Calculated properties

Calculations on an In vacancy with added 3 H (charge +6; 3.0 Å into the amorphous In2O3 from the interface; nearest its centre are H at 0.9 Å, O at 1.0 Å and O at 2.0 Å) in a stack of amorphous In2O3 with an amorphous HfO2 overlayer with PBEsol on HSE06 geometries (remark: atoms' shifts narrowly missed their lab check; one small model of the interface; includes a wider rearrangement of the stack; an unsure alignment) yield an initial-state In 3d core-level shift (CLS) in binding energy due to the defect for a single atom at 5.2 Å from its centre (higher in value of 2 inequivalent sites there) of 0.46 eV and a defect-induced O 1s BE shift in the initial-state approximation (one atom, 5.5 Å from the defect center) of 0.76 eV.
Calculations on the (B_Al–N_i) defect complex in aluminum nitride (charge +2, Cs symmetry, local vibrational mode: the 3rd highest of 5) with r2SCAN meta-GGA yield a tilt of the defect B atom's oscillation direction away from the c-axis of 58 °.
With optB88-vdW//rev-vdW-DF2, we obtain for the reaction RuCl4* → RuCl3* + Cl* on Ru/Si-terminated CsCl-type RuSi(110) precovered with 4.1 I per nm² (0.97 nm² cell) (remark: the same calculation in rev-vdW-DF2 missed its lab check on clean surfaces' barriers; the layer rearranges into a higher form than its reference, and a lower one may exist; an adsorbed state may be short-lived; the saddle has no imaginary mode on a rigid slab) an E_a from the adsorbed reactant of 0.60 eV.
With B2GP-PLYP-D3(BJ)//ωB97X-D3(BJ), we obtain for the gas-phase ion-pair formation e⁻ + V(NtBu)H3 → V(NtBu)H2⁺ (rearranged) + H⁻ + e⁻ (remark: not checked against measurements; the double hybrid and the other functionals disagree; spin-contaminated) a thermodynamic threshold (T = 0 K) of 8.72 eV.